Calculated properties

DFT (r2SCAN) predicts that the (101) surface of LiGdCl4 [I41/a] (ending in Cl over Li) has a magnetic moment within the atomic spheres of the uppermost Gd atoms of 6.95 μ_B. r²SCAN+rVV10 predicts that triclinic C16H26Cu2N4O12(010) surface [P-1] (top layer H (out of H2O), then a half-occupied layer of H, C, HO (out of H2O) and H) has a magnetic moment within the atomic spheres of the uppermost Cu atoms of 0.67 μ_B. DFT (r2SCAN) gives the (100) face of tetragonal LaCoSb2 (lanthanum cobalt antimonide) [P4/nmm] (top layer LaCoSb2, then LaCoSb2) a magnetic moment within the atomic spheres of the uppermost Co atoms of 1.46 μ_B. r²SCAN+rVV10 predicts that the (011) surface of KCeSiS4 [P21/m] (ending in KS over S) has a magnetic moment within the atomic spheres of the uppermost Ce atoms of 1.00 μ_B.